the Hf₆Fe₅Ni(001) surface (Immm, #71) (6.6 Å film) was studied in HISS (remark: doubtful: it includes the strain energy of another functional's geometry), where its specific surface energy equals 1.64 J/m^2.
Within SevenNet-l3i5 (machine-learned potential), the PdNi₂Zn₃(110) surface (P4/mmm, #123) (3.9 Å film) is found to have a specific surface energy of 1.18 J/m^2.
the AgCu₆(112̄0) surface (R3̄, #148) (3.4 Å film) was studied in EAM (force field), where its specific surface energy equals 1.42 J/m^2.
Within EAM (force field), the Au₇Ag₂(0001) surface (P3̄1m, #162) (14.2 Å film) is found to have a specific surface energy of 1.04 J/m^2.
the RbAgC₂(110) surface (P4/mmm, #123) (12.6 Å film) was studied in HISS (remark: doubtful: it includes the strain energy of another functional's geometry), where its specific surface energy equals 0.14 J/m^2.
Within HSE, the GaSb(112̄0) surface (R3̄m, #166) (8.7 Å film) (remark: doubtful: it includes the strain energy of another functional's geometry) is found to have a specific surface energy of 0.56 J/m^2.
Within DFT-LDA, the Ga₂SnTe(110) surface (I4̄2d, #122) (8.7 Å film) (remark: doubtful: it includes the strain energy of another functional's geometry) is found to have a specific surface energy of 0.59 J/m^2.
The (001) surface of Co2PtNi8 (C2/m) (10.7 Å film) was studied in GGA-PBEsol, where its specific surface energy equals 2.95 J/m^2.